First-principles data

Task: estimate the DFT-r2SCAN result for the point defect Ge_N in VN in P-6m2.
Answer: q_Bader(Ge) -0.58 e, Ge magnetic moment 0 Bohr magnetons, trace of the relaxation volume tensor 13.1 Å3, shortest germanium-vanadium distance 2.22 Å and shortest germanium-nitrogen distance 2.68 Å

Task: estimate the r2SCAN on r2SCAN+rVV10 geometries result for a surface Ge atom (bonded to 3 Ge, and to Zn of the adsorbate; 0.4 Å below the adsorbate-free surface's top heavy atom; one of 2 alike) beside the adsorbed product of the step ZnEt* → Zn* + Et* (earlier: ZnEt2 dissociates at its bond to Et) on clean (100) surface of germanium with p(2×2) ordering of buckled dimers (at a coverage of 0.78/nm²) (remark: the product may have lower forms).
Answer: Bader charge on Ge in the ground state -0.12 e, atoms-in-molecules (AIM) charge on Ge with the core vacancy present and its charge counted -0.43 e and difference between the highest and lowest initial-state Ge 3d5/2 shifts of like atoms 0.13 eV

Task: estimate the DFT-r2SCAN result for the V_Ge–V_O complex in hexagonal GeO2 (charge -2, atom: Ge with 4 O at 1.68 to 1.81 Å, 3.0 Å from the defect).
Answer: ground-state Bader charge of Ge 2.42 e and Bader charge difference Δq of Ge (defective minus pristine crystal) -0.10 e

Q: What does DFT-r2SCAN give for Ge on N's site in WN in Pm-3m?
A: The q_Bader(Ge) is 1.13 e, the Ge magnetic moment is 0 Bohr magnetons, the trace of the relaxation volume tensor is 9.3 Å3 and the shortest germanium-nitrogen distance is 2.01 Å.

Task: estimate the DFT-r2SCAN result for Ge_Ti in a-Ti38B25N37 (sample mean, one value per site) (remark: a learned potential made the glass).
Answer: QTAIM charge of Ge 0.51 e, atoms-in-molecules (AIM) volume of Ge 16.1 Å3, atomic magnetic moment of Ge 0 Bohr magnetons and first-neighbour distance of the Ge atom 1.96 Å

Q: What does DFT-r2SCAN give for Ge on Ni's site in Ni2Al3 in P-3m1?
A: The q_Bader(Ge) is -1.82 e, the Ge magnetic moment is 0 Bohr magnetons, the trace of the relaxation volume tensor is 8.4 Å3, the shortest germanium-aluminum distance is 2.54 Å and the shortest germanium-nickel distance is 2.63 Å.

Task: estimate the DFT-r2SCAN result for a single interstitial Ge atom in a-NbN (inserted into the largest voids, then relaxed, average over sites) (remark: a learned potential made the glass).
Answer: electrons lost by Ge at its resting site (Bader analysis) -0.23 e, Bader atomic volume of Ge in the relaxed resting position 17.8 Å3, magnetic moment of Ge at rest 0 Bohr magnetons and d_min(Ge–X) at rest, X = any neighbouring atom 2.13 Å

Q: What does DFT-r2SCAN give for a single interstitial Ge atom in a-ZrO2 (q = +4, mean over supercells) (remark: a learned potential made the glass; a saddle is unconfirmed)?
A: The atoms-in-molecules charge of Ge at the migration TS is 2.40 e, the saddle-point net spin moment for migration is 0.0 Bohr magnetons, the d_min(Ge–X), X = any atom, migration saddle point is 1.73 Å and the network deformation energy of the glass in the activated state of the diffusion hop is 10.40 eV.